DFT results

According to r2SCAN+rVV10, the (001) face of orthorhombic Ba₂MoO₅ (Pnma) (remark: about 0.9 eV more on a face of like energy) has a semilocal EA of 1.45 eV and an ionisation energy I at the semilocal level of 3.94 eV.

At the r2SCAN meta-GGA level, the (100) face of cubic SrCa₃O₄ (Pm3̄m) (remark: from the mean of two faces 0.8 eV apart) shows a semilocal EA of 0.07 eV and an ionisation energy I at the semilocal level of 3.98 eV.

According to r2SCAN+rVV10, the (010) face of monoclinic InAl₂P₃ (Cc) has a semilocal EA of 3.87 eV and an ionisation energy I at the semilocal level of 5.77 eV.

According to r2SCAN+rVV10, the (010) face of orthorhombic K₂GeAs₂ (Ibam) has a semilocal EA of 1.90 eV and an ionisation energy I at the semilocal level of 3.01 eV.

According to r2SCAN+rVV10, the (001) face of monoclinic Ca₂(O₂)F₂ (C2/m) has a semilocal EA of 1.39 eV and an ionisation energy I at the semilocal level of 5.58 eV.

According to r2SCAN+rVV10, the (0001) face of rhombohedral GeAs₂Se₄ (R3̄m) has a semilocal EA of 4.38 eV and an ionisation energy I at the semilocal level of 4.92 eV.

According to r2SCAN+rVV10, the (210) face of tetragonal Cd₄MnTe₅ (I4̄) has a semilocal EA of 4.07 eV and an ionisation energy I at the semilocal level of 5.57 eV.

At the r2SCAN+rVV10 level, the (001) face of orthorhombic calcium bismuth tantalate shows a semilocal EA of 4.39 eV and an ionisation energy I at the semilocal level of 7.83 eV.

At the r2SCAN meta-GGA level, the (001) surface of anti-Ruddlesden-Popper Ca4Sb2O (I4/mmm) shows a semilocal EA of 2.71 eV and an ionisation energy I at the semilocal level of 3.99 eV.

At the r2SCAN+rVV10 level, the (201) face of tetragonal BaNbO₂N (P4/mmm) shows a semilocal EA of 3.88 eV and an ionisation energy I at the semilocal level of 4.09 eV.

At the r2SCAN meta-GGA level, the (213̄4) face of rhombohedral La₃YO₆ (R3̄) shows a semilocal EA of 0.42 eV and an ionisation energy I at the semilocal level of 4.72 eV.

At the r2SCAN+rVV10 level, the (01-18) surface of CdGaSbTe (R3m) shows a semilocal EA of 4.68 eV and an ionisation energy I at the semilocal level of 5.00 eV.

According to r2SCAN+rVV10, the (011̄) face of triclinic K₃BiO₄ (P1̄) (remark: about 0.6 eV more on a face of like energy) has a semilocal EA of 2.30 eV and an ionisation energy I at the semilocal level of 4.12 eV.

At the r2SCAN+rVV10 level, the (105) face of tetragonal Sr₂Zn₃As₂O₂ (I4/mmm) shows a semilocal EA of 2.91 eV and an ionisation energy I at the semilocal level of 3.95 eV.

At the r2SCAN meta-GGA level, the (110) face of orthorhombic LiSi₂N₃ (Cmc2₁) shows a semilocal EA of -0.03 eV and an ionisation energy I at the semilocal level of 5.73 eV.

According to r2SCAN+rVV10, the (010) face of orthorhombic K₂NaAlP₂ (Ibam) has a semilocal EA of -0.14 eV and an ionisation energy I at the semilocal level of 2.00 eV.

According to r2SCAN+U+rVV10, the (213̄4) face of rhombohedral In₃CrO₆ (R3̄) has a semilocal EA of 3.90 eV and an ionisation energy I at the semilocal level of 5.69 eV.

According to r2SCAN meta-GGA, the (110) face of monoclinic Cu₂In₂TeS₃ (C2) (remark: from the mean of two faces 0.5 eV apart) has a semilocal EA of 4.70 eV and an ionisation energy I at the semilocal level of 5.09 eV.

At the r2SCAN+rVV10 level, the (100) face of orthorhombic GdO(NO₂) (Aem2) shows a semilocal EA of 4.47 eV and an ionisation energy I at the semilocal level of 7.04 eV.

According to r2SCAN+rVV10, the (001) surface of Cs2Ni(NO3)4 (P-1) (remark: about 0.6 eV less on a face of like energy) has a semilocal EA of 3.04 eV and an ionisation energy I at the semilocal level of 6.18 eV.

At the r2SCAN meta-GGA level, the (110) face of orthorhombic Y₃AlO₆ (Cmc2₁) shows a semilocal EA of 0.36 eV and an ionisation energy I at the semilocal level of 5.47 eV.

At the r2SCAN+rVV10 level, the (010) face of orthorhombic GeTe₂ (germanium ditelluride) (Fdd2) shows a semilocal EA of 4.49 eV and an ionisation energy I at the semilocal level of 5.29 eV.

According to r2SCAN+rVV10, the (112̄0) face of trigonal HoAgTeS (P3m1) (remark: 4f levels left out) has a semilocal EA of 3.14 eV and an ionisation energy I at the semilocal level of 4.75 eV.

At the r2SCAN+rVV10 level, the (100) face of monoclinic Cu₂HgSiTe₂Se₂ (C2) shows a semilocal EA of 4.33 eV and an ionisation energy I at the semilocal level of 4.56 eV.